Calculated properties

F at the asymmetric 52.2° grain boundary (3 -4 0)/(2 -11 10) (Σ75) in bcc Mo, lowest arrangement found, 5.37 solute atoms per nm² by r²SCAN (remark: not checked against measurements; the solute changed the boundary's structure; a lower structure may exist) -> segregation energy from its most stable site in bulk Mo (negative if bound) (mean per solute atom) -3.65 eV